Simulation summary

Within r2SCAN+D3(BJ), a sodium-on-rubidium substitution (next to 4 Au and 2 Br) in Rb3AuBr2 (space group I4/mmm, #139) (1 in every 15 substituted) is found to have a substitution energy of 0.55 eV.
Within r2SCAN+D3(BJ), a strontium-on-yttrium substitution in Ba2YB2O6Cl (space group P21/m, #11) (1 in every 4 substituted) (remark: doubtful: it includes the strain energy of another functional's geometry) is found to have a substitution energy of 4.59 eV.
A phosphorus-on-oxygen substitution in ilmenite-type LiNbO3 (space group R-3, #148) (1 in every 24 substituted) was studied in SevenNet-0 (machine-learned potential), where its substitution energy equals 5.18 eV.
A platinum-on-copper substitution in AuCu2InSn4 (space group P-3m1, #164) (1 in every 8 substituted) was studied in MS-B86bl (remark: doubtful: it includes the strain energy of another functional's geometry), where its substitution energy equals -1.21 eV.
Within r2SCAN+SOC, a potassium-on-strontium substitution in BaSr4Ca4 (space group I4/mmm, #139) (1 in every 12 substituted) (remark: doubtful: it includes the strain energy of another functional's geometry) is found to have a substitution energy of 0.49 eV.
Within PET-MAD-S 1.6 (machine-learned potential), a cadmium-on-mercury substitution in MgHgZnTe3 (space group Cm, #8) (1 in every 6 substituted) is found to have a substitution energy of -0.76 eV.
A lutetium-on-yttrium substitution (6-fold site) in Y7RuI12 (space group R-3, #148) (1 in every 14 substituted) was studied in rMS-RPBEl (remark: doubtful: it includes the strain energy of another functional's geometry), where its substitution energy equals 0.47 eV.
Within hybrid DFT (HSE06), a lead-on-iridium substitution in Hf2ZrIrN (space group Cmcm, #63) (1 in every 6 substituted) is found to have a substitution energy of 2.98 eV.
Within r2SCAN+D3(BJ), a tin-on-gallium substitution in In3GaSe4 (space group Pmm2, #25) (1 in every 4 substituted) (remark: doubtful) is found to have a substitution energy of 1.28 eV.
Within hybrid DFT (HSE06), a rhenium-on-tantalum substitution in 6H-Ba4Ta2O9 (space group P63/m, #176) (1 in every 4 substituted) (remark: doubtful: it includes the strain energy of another functional's geometry) is found to have a substitution energy of 6.22 eV.
Within DFT-PBEsol, Ga substituting for Ge in TiIrGe (space group P-6m2) (1 in 12) is found to have a substitution energy of 0.10 eV.
A zirconium-on-tantalum substitution in C15 TaV2 (1 in every 8 substituted) was studied in PET-MAD-S 1.6 (machine-learned potential), where its substitution energy equals 0.67 eV.
Within OFR2, an yttrium-on-iridium substitution in rutile-type IrO2 (1 in every 8 substituted) (remark: doubtful: it includes the strain energy of another functional's geometry) is found to have a substitution energy of -5.52 eV.
A chlorine-on-iodine substitution (site 2 of 2) in EuLaI4 (space group C2/c, #15) (1 in every 16 substituted) was studied in DFT-PBEsol, where its substitution energy equals -0.76 eV.
A potassium-on-barium substitution in BaZrO3 (space group Imma, #74) (1 in every 8 substituted) was studied in DFT (r2SCAN) (remark: doubtful: it includes the strain energy of another functional's geometry), where its substitution energy equals 4.58 eV.
Within hybrid DFT (HSE06), Y substituting for In in Bi2Te3-type In2Te3 (space group R-3m) (1 in 14) (remark: doubtful: it includes the strain energy of another functional's geometry) is found to have a substitution energy of -3.67 eV.
An arsenic-on-selenium substitution in Mg4SeTe3 (space group R3m, #160) (1 in every 4 substituted) was studied in mBEEF (remark: doubtful: it includes the strain energy of another functional's geometry), where its substitution energy equals 2.71 eV.
A lead-on-palladium substitution in B2 PdCu (space group Pm-3m, #221) (1 in every 16 substituted) was studied in DFT (r2SCAN), where its substitution energy equals 0.16 eV.
A lead-on-tin substitution (3-fold site) in SnSTe (space group R3m, #160) (1 in every 8 substituted) was studied in SCAN (remark: doubtful: it includes the strain energy of another functional's geometry), where its substitution energy equals 0.08 eV.
Within PET-MAD-S 1.6 (machine-learned potential), a rhenium-on-copper substitution in rhombohedral LaCuO3 (1 in every 8 substituted) is found to have a substitution energy of -4.68 eV.
Within vdW-DF2, a platinum-on-copper substitution in stannite-type Cu2HgSnSe4 (1 in every 8 substituted) (remark: doubtful: it includes the strain energy of another functional's geometry) is found to have a substitution energy of 1.26 eV.
Within r2SCAN+D3(BJ), P substituting for N in Ba3NF3 (space group P21/m) (1 in 4) is found to have a substitution energy of -0.52 eV.
Within optB88-vdW, a bismuth-on-silicon substitution in Hf2IrSi2 (space group C2/m, #12) (1 in every 12 substituted) (remark: doubtful: it includes the strain energy of another functional's geometry) is found to have a substitution energy of 4.18 eV.
An iron-on-cobalt substitution in SrCo2Al9 (space group P6/mmm, #191) (1 in every 4 substituted) was studied in hybrid DFT (HSE06), where its substitution energy equals 1.43 eV.
Within hybrid DFT (HSE06), a silicon-on-aluminum substitution (site 2 of 3) in La2PtCu3Al4 (space group P-4m2, #115) (1 in every 16 substituted) (remark: doubtful: it includes the strain energy of another functional's geometry) is found to have a substitution energy of -0.20 eV.
A silver-on-mercury substitution (site 2 of 2) in BeHg3Te4 (space group Amm2, #38) (1 in every 12 substituted) was studied in DFT-PBEsol, where its substitution energy equals 0.41 eV.
Within DFT (r2SCAN), a gold-on-copper substitution (next to 3 In and 6 Y) in YCuIn (space group P31m, #157) (1 in every 9 substituted) is found to have a substitution energy of -1.22 eV.
A tungsten-on-germanium substitution in GeS2 (space group P42/nmc, #137) (1 in every 8 substituted) was studied in rVV10, where its substitution energy equals 0.24 eV.
A beryllium-on-zinc substitution in ZnO (1 in every 18 substituted) was studied in DFT-PBEsol, where its substitution energy equals -2.19 eV.
Within hybrid DFT (HSE06), a lithium-on-zinc substitution in Zn3Ga2Se6 (space group R3, #146) (1 in every 9 substituted) (remark: doubtful: it includes the strain energy of another functional's geometry) is found to have a substitution energy of 0.71 eV.
Within DFT (r2SCAN), an arsenic-on-sulfur substitution in HfS2 (space group I41/amd, #141) (1 in every 16 substituted) (remark: doubtful: it includes the strain energy of another functional's geometry) is found to have a substitution energy of 3.08 eV.
A nitrogen-on-oxygen substitution in YbBi2O4I (space group P4/mmm, #123) (1 in every 16 substituted) was studied in GAM (remark: doubtful: it includes the strain energy of another functional's geometry), where its substitution energy equals 4.94 eV.